[SevenNet-l3i5 (machine-learned potential)] Ba4Ag4ZnCoO4Se4 (Cmmm) (remark: doubtful: the cell and its end members may not have kept one structure): energy of mixing from Ba2Ag2CoO2Se2 and Ba2Ag2ZnO2Se2 in the I4/mmm structure = 2.158 meV/atom